Simulation summary

At the r2SCAN+rVV10 level, C₂₄H₁₈CuN₂O₈ [P1̄] shows a site moments (N) of 0.05 μB and a site moments (Cu) of 0.65 μB. At the r²SCAN level, Ru₂NbIn [P4/mmm] shows a states at the Fermi level per eV per atom of its element (Ru 4d) of 0.42, a states at the Fermi level per eV per atom of its element (Nb 4d) of 0.44, a states at the Fermi level per eV per atom of its element (In 5s) of 0.032 and a states at the Fermi level per eV per atom of its element (In 5p) of 0.038. According to r²SCAN, Ca₂Au₆Ge [Fm3̄m] has a permittivity at 633 nm (ε1) of -7.6 and a permittivity at 633 nm (ε2) of 15. At the r²SCAN level, TiRh₆Ge [P4/mmm] shows a plasma frequency of 4.35 eV, a rms Fermi velocity of 4.37 ×10⁵ m/s, a resistivity times mean free path of 12.5 ×10⁻¹⁶ Ω m², a lowest plasma frequency of 4.17 eV, a highest plasma frequency of 4.67 eV and a resistivity times mean free path along best axis of 11.0 ×10⁻¹⁶ Ω m².